DFT results

Compound  Space group  System  Functional  Remark  Result
Si dangling bond back-bonded to three O atoms near the interface of SiO<sub>2</sub> on Si<sub>0.5</sub>Ge<sub>0.5</sub>(001) strained to Si  -  3.6 Å into the amorphous SiO2 from interface 2, total charge 0, reaction: Si• + H2 → Si-H + H  HISS + transition-state theory with a kT/h prefactor  one path at one site in one model; the same calculation in HSE06 missed its lab check  log10 of the zero-point-corrected forward rate per second (at 125 °C) 8.3; log10 of the zero-point-corrected forward rate per second (at 400 °C) 10.4; log10 of the zero-point-corrected reverse rate per second (at 125 °C) 10.5; log10 of the zero-point-corrected reverse rate per second (at 400 °C) 11.7
amorphous In-Ga-O with In:Ga = 1:2  -  O atom (bonded to 1 In and 2 Ga; 2.48 Å from the defect) at interstitial H (charge -1; as H on metal; nearest metals Ga at 1.8 Å, In at 1.9 Å, In at 2.7 Å, Ga at 2.9 Å and Ga at 3.4 Å)  r2SCAN  not checked against measurements; a learned potential made the glass; usually not the lowest form at this charge; without the cell's charged background, about 0.2 eV higher per unit of positive charge; with the core hole its sign may differ  initial-state O 1s binding-energy shift (relative to its element's mean in the defect-free film) -0.42 eV; initial-state O 1s binding-energy shift (relative to the same atom without the defect) -0.14 eV
the gas-phase reaction B(vinyl)3 → BH(vinyl)2 + C2H2  -  -  transition-state theory on CCSD(T)//PBE0-D3(BJ)  not checked against measurements  log10 of the high-pressure rate constant in s⁻¹ (200 °C) -8.7; log10 of the high-pressure rate constant in s⁻¹ (300 °C) -4.6; log10 of the high-pressure rate constant in s⁻¹ (400 °C) -1.7
a free-standing (0001) film of 8 cation layers cut from α (corundum, R-3c) Al2O3  -  indexed on a 4.8 × 4.8 × 13.0 Å cell, with 1 × (O added as a peroxide) on each face per 20 Å² cell  r²SCAN+rVV10  not checked against measurements; rough  energy of a triplet state above the singlet 3.1 eV
monoclinic (P21/c) HfO2 with Al on 6.25% of the cation sites and Nb on 6.25% of the cation sites  -  clamped to the polar phase's (001) plane at -2% biaxial strain, in its own lowest orientation, one quasi-random Hf28Al2Nb2O64 cell  r²SCAN+rVV10  -  effective coordination number of Al 5.4; mean bond length of Al 1.936 Å; effective coordination number of Hf 6.6; mean bond length of Hf 2.105 Å; effective coordination number of Nb 6.5; mean bond length of Nb 2.025 Å
amorphous WO<sub>3</sub> with 4.1 OH/nm² (model of the native oxide on W)  -  (cyclopentadienyl)tris(dimethylamido)hafnium adsorbed, 1.46 nm² cell, gas at 10 Pa  transition-state theory on HSE06-D3(BJ)//r²SCAN+rVV10  not checked against measurements; one patch of a glass that a learned potential made  log10 of the equilibrium fractional coverage by the intact molecule, ignoring reactions (250 °C) -4.0
one Pd atom on free-standing monolayer 1T-HfS2 with one S vacancy in the upper face  -  -  r²SCAN+rVV10  not checked against measurements  barrier to pass through the sheet from where it lands (from above) 2.73 eV; barrier to pass through the sheet from where it lands (from below) 1.10 eV
Al–Te pair (neutral atoms, isolated)  -  lowest electronic state found, head-on collision, by centre-of-mass energy  scalar-relativistic LDA  not checked against measurements  distance of closest approach (at 1 eV) 1.787 Å; distance of closest approach (at 3 eV) 1.717 Å; distance of closest approach (at 10 eV) 1.558 Å; distance of closest approach (at 30 eV) 1.324 Å; distance of closest approach (at 100 eV) 1.026 Å; distance of closest approach (at 300 eV) 0.787 Å
1T-HfS<sub>2</sub>  P-3m1, #164  Ge<sub>Hf</sub> center  r²SCAN+rVV10  -  distance from the Ge atom to its nearest neighbour, S (charge +2) 2.23 Å; displacement of the Ge atom from the lattice site (charge +2) 0.80 Å; distance from the Ge atom to its nearest neighbour, S (charge 0) 2.43 Å; displacement of the Ge atom from the lattice site (charge 0) 0.01 Å; distance from the Ge atom to its nearest neighbour, S (charge -1) 2.49 Å; displacement of the Ge atom from the lattice site (charge -1) 0.01 Å
gaseous Rh(NMe2)2⁻  -  singlet, anion of: bis(dimethylamido)rhodium  ωB97M-V//ωB97X-D3(BJ)  a ground state's spin is unsure; spin-contaminated  electronic energy of the triplet relative to the singlet -0.03 eV
CF2 adsorbed on Si(111), with one H on each top Si atom  -  coverage 0.87 per nm², intact  RPA@PBEsol//r²SCAN+rVV10  not checked against measurements; at best metastable, as a reacted form is lower in r2SCAN+rVV10  adsorption energy (negative if bound) -0.02 eV
the gas-phase reaction CHCF → CHC + F  -  -  a collision-limit estimate on r²SCAN-D4//PBE0-D3(BJ) with Lindemann falloff  not checked against measurements  log10 of an upper bound on the rate constant in s⁻¹ (300 °C, in 100 Pa of N2) -35.2
reaction Hf(N(CH3)2)3N* → Hf(N(CH3)2)3* + N* on Hf/N-terminated HfN(100)  -  -  RPBE//rev-vdW-DF2  this method puts whole depositions too far uphill; the program warned about an electronic state  reaction energy (each species adsorbed separately) 2.70 eV
a-InGaZnO (In:Ga:Zn = 5:1:3)  -  Zn atom (bonded to 5 O at 1.98 to 2.08 Å), defect-free, quenched sample 4  r²SCAN with semicore states  such values missed their lab check; a learned potential made the glass  quadrupole coupling C_Q of ⁶⁷Zn 21.9 MHz
3C-SiC  F-43m  vacancy of Si, 3C polytype, charge -1, spin 3/2, about Td symmetry, nucleus: Si with 4 C at 1.83 to 1.91 Å, 1.83 Å from the atom with the most spin, mean of 12 alike  HSE06  the isotropic part lacks core polarization  isotropic ²⁹Si hyperfine coupling a 8.72 MHz; axial ²⁹Si hyperfine coupling b (A∥ = a + 2b) -0.19 MHz
HBr on Al-terminated γ-TiAl(110)  -  -  detailed balance with unit sticking on rev-vdW-DF2  this method missed its lab check on binding energies  log10 of the desorption rate constant in s⁻¹ (200 °C) 11.5; log10 of the desorption rate constant in s⁻¹ (300 °C) 11.9; log10 of the desorption rate constant in s⁻¹ (400 °C) 12.2